Calculated properties

formula  space group  method  result
CuNaK4O2S  P4/mmm, tetragonal  r2SCAN+rVV10  average Bader volume of K 22.5 Å³; average Bader volume of Na 10.5 Å³; average Bader volume of Cu 28.8 Å³; average Bader volume of O 17.6 Å³; average Bader volume of S 46.7 Å³
SrNi3In2  P6/mmm  r2SCAN  imaginary part of the interband dielectric function at 3 eV 12; imaginary part of the interband dielectric function at 5 eV 6.1
Al2Zn5Ag  Pbam, orthorhombic  r2SCAN  400–700 nm absorption cross section per volume of a sphere in water in the small-particle limit 8.7 μm²/μm³; 700–1350 nm absorption cross section per volume of a sphere in water in the small-particle limit 0.74 μm²/μm³
IrY4Cl5  C2/m, monoclinic  r2SCAN+rVV10  net spin magnetic moment including spin–orbit interaction 0.70 μB per formula unit